Calculated properties

A Te_i× center in HgIn2Te2 (space group P-1, triclinic) (simulation box of 30 atoms) was studied in SOGGA (remark: doubtful: a label or description may not fit the structure that was computed), where its density of states within about 0.4 eV of the Fermi level equals 0.345 states/eV per atom.
A Br_Te center (site 2 of 2) in Pd13Te3 (space group Fd-3m, cubic) (1 out of 6) was studied in LDA, where its density of states within about 0.4 eV of the Fermi level equals 0.659 states/eV per atom.
Within PBEsol, Zn2PdLaSi (space group Imm2, orthorhombic) is found to have a density of states within about 0.4 eV of the Fermi level of 0.530 states/eV per atom.
Ga3AlP2Sb2 (space group Cm) was studied in SOGGA11, where its density of states within about 0.4 eV of the Fermi level equals 0.071 states/eV per atom.
A neutral Al-on-Ag antisite in BaAgAlGe2 (space group I-4m2) (25-atom cell) was studied in HSE06, where its density of states within about 0.4 eV of the Fermi level equals 0.306 states/eV per atom.
Within PBEsol, Pd substituting for Ru (site 1 of 2) in Hf5Ru3 (space group P4/mmm) (1 in 12) is found to have a density of states within about 0.4 eV of the Fermi level of 0.701 states/eV per atom.
Within rev-vdW-DF2, a Re_Ti center in 1T-titanium(IV) selenide (25% Re-doped) is found to have a density of states within about 0.4 eV of the Fermi level of 0.592 states/eV per atom.
A neutral Ga vacancy (13-fold site) in BaIr2PdGa4 (space group R-3m) (32-atom cell) was studied in PBEsol, where its density of states within about 0.4 eV of the Fermi level equals 0.446 states/eV per atom.
Within r2SCAN, an In_Au× center in In2AuBaGe (space group I4mm, tetragonal) (simulation box of 25 atoms) is found to have a density of states within about 0.4 eV of the Fermi level of 0.295 states/eV per atom.
Within r²SCAN-L, LaPdSn (space group Pnma) is found to have a density of states within about 0.4 eV of the Fermi level of 0.697 states/eV per atom.
Within HSE06, an As_N× center in La4Ca2As3N2 (space group I4/mmm, tetragonal) (simulation box of 33 atoms) is found to have a density of states within about 0.4 eV of the Fermi level of 0.197 states/eV per atom.
Within rev-vdW-DF2, an Al_Pd× center in AlPd4Mg3 (space group I4/mmm, tetragonal) (simulation box of 32 atoms) is found to have a density of states within about 0.4 eV of the Fermi level of 0.354 states/eV per atom.
Within AM05, a P_Cu× center (site 2 of 2) in Cu2Y2P3 (space group P-1, triclinic) (simulation box of 28 atoms) is found to have a density of states within about 0.4 eV of the Fermi level of 0.236 states/eV per atom.
Within BEEF-vdW, an As_Ge center in L12 Ni3Ge (space group Pm-3m, cubic) (25% As-doped) (remark: doubtful: the average over energy may be far from the value at the Fermi level itself, and can even change the other way) is found to have a density of states within about 0.4 eV of the Fermi level of 0.676 states/eV per atom.
A Sn_Al center (site 4 of 4) in Al8Mg3Ca (space group P3m1, trigonal) (1 out of 24) was studied in BEEF-vdW, where its density of states within about 0.4 eV of the Fermi level equals 0.431 states/eV per atom.
A Cd_Ag center (site 3 of 4) in GaZn8Ag4 (space group Pmm2, orthorhombic) (6.25% Cd-doped) was studied in r2SCAN, where its density of states within about 0.4 eV of the Fermi level equals 0.244 states/eV per atom.
Within PBEsol, Zr3N2 (space group R-3c) is found to have a density of states within about 0.4 eV of the Fermi level of 0.484 states/eV per atom.
P substituting for Se (site 4 of 4) in Mo3ReSe8 (space group Imm2) (1 in 16) was studied in HSE06+D3(BJ), where its density of states within about 0.4 eV of the Fermi level equals 0.126 states/eV per atom.
Within LDA, AlPt4Mg2Si3 (space group P-4m2, tetragonal) is found to have a density of states within about 0.4 eV of the Fermi level of 0.409 states/eV per atom.
Within r2SCAN, a neutral Nb-on-W antisite (next to 1 Mo, 4 Nb, 3 Ta and 6 W) in TaNb3W3Mo (space group R3m) (32-atom cell) is found to have a density of states within about 0.4 eV of the Fermi level of 0.759 states/eV per atom.
FeCrV6 (space group P4/mmm, tetragonal) was studied in r2SCAN, where its density of states within about 0.4 eV of the Fermi level equals 1.072 states/eV per atom.
A P_B center (next to 1 B and 2 C) in YB2C (space group Pbam, orthorhombic) (1 out of 16) was studied in BEEF-vdW, where its density of states within about 0.4 eV of the Fermi level equals 0.224 states/eV per atom.
Within HSE06, a Ga_Al center in B2 AlPd (space group Pm-3m, cubic) (1 out of 16) is found to have a density of states within about 0.4 eV of the Fermi level of 0.283 states/eV per atom.
Within TM, a Ni_Pd× center in Ni4PdSc (space group F-43m, cubic) (simulation box of 24 atoms) is found to have a density of states within about 0.4 eV of the Fermi level of 1.340 states/eV per atom.